Calculated properties

the reaction BH2OC(CH3)(CHC(CH3)(O))* → acac* + BH2* on Mo(111), acac: acetylacetonate / rev-vdW-DF2 (remark: this method missed its lab check; a lower, chelated state may have been missed) / forward barrier Ea,fwd, referenced to the adsorbed reactant: 0.25 eV